{"formula": "Ba2HfS4", "sg": "I4/mmm", "xc": "r2SCANh", "magnetic moment [μB/atom]": 0.00}
{"formula": "K4Li3As7Te7O42", "sg": "P3", "xc": "r²SCAN", "magnetic moment [μB/atom]": 0.00}
{"formula": "Cs2GeSi", "sg": "P-42m", "xc": "r²SCAN", "magnetic moment [μB/atom]": 0.00}
{"formula": "LiI (lithium iodide)", "sg": "Cmcm", "xc": "r2SCAN+rVV10", "magnetic moment [μB/atom]": 0.00}
{"formula": "perovskite lanthanum titanium trioxide", "sg": "Pnma", "xc": "PBE", "magnetic moment [μB/atom]": 0.00, "observed": "LaTiO3 (phase not stated): saturation moment per atom = 0.0014 μB (polycrystal, 4.2 K, weak ferromagnet, approximate value)"}
{"formula": "Rb2TiSb2S6", "sg": "P-1", "xc": "r2SCAN+rVV10", "magnetic moment [μB/atom]": 0.00}
{"formula": "ordered Ba0.5Sr0.5TcO3", "sg": "P4/mmm", "xc": "HSE06", "magnetic moment [μB/atom]": 0.00}
{"formula": "MnPdAs", "sg": "P4/nmm", "xc": "r²SCAN", "magnetic moment [μB/atom]": 1.35}
{"formula": "K2PdF6 (potassium hexafluoropalladate(IV))", "sg": "P-3m1", "xc": "r2SCANh", "magnetic moment [μB/atom]": 0.00}
{"formula": "Rb4Au3I7", "sg": "C2/m", "xc": "PBE", "magnetic moment [μB/atom]": 0.00}
{"formula": "CsAlTe2", "sg": "C2/c", "xc": "HSEsol", "magnetic moment [μB/atom]": 0.00}
{"formula": "UO2Cl2", "sg": "I4/mmm", "xc": "r2SCAN+rVV10", "magnetic moment [μB/atom]": 0.00}
{"formula": "BaS2O3", "sg": "P21/m", "xc": "r2SCAN+rVV10", "magnetic moment [μB/atom]": 0.00}
{"formula": "TiNb2Fe3C", "sg": "I41/amd", "xc": "r²SCAN", "magnetic moment [μB/atom]": 0.77}
{"formula": "CaMn2N2", "sg": "P-3m1", "xc": "r²SCAN", "magnetic moment [μB/atom]": 0.00}
{"formula": "Na2(OH)2·3H2O", "sg": "P2", "xc": "r2SCAN+rVV10", "magnetic moment [μB/atom]": 0.00}